Simulation summary

HSE06 run on ordered Cd0.8Zn0.2S [I-4m2, tetragonal] (remark: without LO-TO splitting) finished: highest Γ-point phonon frequency = 305 1/cm
GLLB-SC run on wurtz-stannite Cu2CdSiSe4, under uniaxial strain of +3% in the [010] direction finished: computed Eg = 1.48 eV
PBEsol+DMFT run on Mn3Pt2 [P4/mmm, tetragonal], under uniaxial strain of -2% in the [100] direction (remark: not the ground state) finished: largest lasting magnetic moment of any d shell in the paramagnetic regime = 3.811 μB, maximum short-time (τ = 0) d-shell moment = 3.933 μB
HSE06 run on HfTiInAl [P4mm, tetragonal] finished: cell volume per atom = 18.8 Å^3/atom
PBEsol run on BaCuGe2 [R-3m, rhombohedral] finished: average electron speed at the Fermi level = 6.398 10⁵ m/s, Hill shear modulus = 30.71 GPa, E_VRH = 79.11 GPa, C11 = 109.9 GPa, C12 = 43.85 GPa, C13 = 39.97 GPa
r²SCAN+D3(BJ)-ATM run on FrAuSe [Cmcm, orthorhombic] finished: ΔHf = -0.82 eV per atom
HSE06 run on RbTlSe [R3m, rhombohedral] finished: computed Eg = 2.01 eV
PBEsol+DMFT run on tau-manganese aluminum [P4/mmm, tetragonal] finished: largest lasting magnetic moment of any d shell in the paramagnetic regime = 2.520 μB, maximum short-time (τ = 0) d-shell moment = 2.937 μB